DFT results

- Sc2InAl2N5 [R-3m]: PBEsol bulk modulus 221 GPa
- LaGa4 [I4/mmm]: HSE06 formation energy -0.55 eV/atom